Computed values

Compound; Space group; System; Functional; Volume [Å³ per atom]
Sr₃Ta₂TiO₉; P-3m1; -2.4% uniaxial strain along [11-20]; PBEsol+D3(BJ)-ATM; 12.3